Computed values

According to r2SCAN+SOC, rock-salt InSe has a DOS within ~0.2 eV of EF of 0.487 states/eV per atom and a mean Fermi velocity ⟨vF⟩ of 8.411 10⁵ m/s.

At the vdW-DF-cx level, Au1 In1 Se2 in R3m (fixed TlInSe2 cell) shows a DOS within ~0.2 eV of EF of 0.350 states/eV per atom and a mean Fermi velocity ⟨vF⟩ of 3.212 10⁵ m/s.

According to GGA-PBEsol, Si2 Ta1 in Cmcm has a DOS within ~0.2 eV of EF of 0.425 states/eV per atom.

According to LDA, Ge2 Ni6 Si1 in P-6 has a DOS within ~0.2 eV of EF of 0.344 states/eV per atom.

At the HSE06 level, Mo2 Ni1 Rh1 in Pmm2 shows a DOS within ~0.2 eV of EF of 0.582 states/eV per atom and a mean Fermi velocity ⟨vF⟩ of 4.969 10⁵ m/s.

According to LDA, Al2 Cu2 Y1 Zr1 in P-6m2 (fixed YZrCu2Ga2 cell) has a DOS within ~0.2 eV of EF of 0.848 states/eV per atom.

At the r²SCAN level, Ag5 Cu3 in P4/mmm (+0.75% [110] uniaxial strain) shows a DOS within ~0.2 eV of EF of 0.267 states/eV per atom.

At the GGA-PBEsol level, Au4 Sb1 Sn1 in P4mm shows a DOS within ~0.2 eV of EF of 0.346 states/eV per atom, a direction-averaged Drude plasma frequency of 5.756 eV, a bare in-plane plasma frequency ωp,ab of 5.636 eV, an intraband plasma energy for polarisation parallel to the c axis of 5.988 eV, a ρ0λ averaged over transport directions of 13.19 10⁻¹⁶ Ω m² and a basal-plane ρλ of 13.37 10⁻¹⁶ Ω m².

According to WC, In2 Ru1 in Fddd has a DOS within ~0.2 eV of EF of 0.133 states/eV per atom.

At the r²SCAN level, Al3 Au2 Sr1 in P6/mmm shows a DOS within ~0.2 eV of EF of 0.314 states/eV per atom, a direction-averaged Drude plasma frequency of 6.115 eV, a bare in-plane plasma frequency ωp,ab of 5.923 eV, an intraband plasma energy for polarisation parallel to the c axis of 6.484 eV, a ρ0λ averaged over transport directions of 13.42 10⁻¹⁶ Ω m² and a basal-plane ρλ of 13.34 10⁻¹⁶ Ω m².

According to optB86b-vdW, In3Al2P4Sb in R3m has a DOS within ~0.2 eV of EF of 0.058 states/eV per atom.

At the BEEF-vdW level, V3 Zn1 in P4/mmm shows a DOS within ~0.2 eV of EF of 0.980 states/eV per atom and a mean Fermi velocity ⟨vF⟩ of 2.564 10⁵ m/s.

According to MS0, Hf2V3Mn in R-3m has a DOS within ~0.2 eV of EF of 1.049 states/eV per atom.

According to HSE06, C4 Hf1 Nb2 Ta1 in Pmmm (fixed TiNb2TaC4 cell) has a DOS within ~0.2 eV of EF of 0.274 states/eV per atom.

At the PBEsol+SOC level, Ru2 Si4 Ti1 V1 in P4/mmm (fixed TiVNi2Si4 cell) shows a DOS within ~0.2 eV of EF of 0.715 states/eV per atom, a highest spin magnetic moment among all atomic sites of 0.533 Bohr magnetons and a maximum absolute local orbital moment of 0.004 Bohr magnetons.

At the r2SCAN+SOC level, κ-carbide Co3AlC shows a DOS within ~0.2 eV of EF of 0.508 states/eV per atom.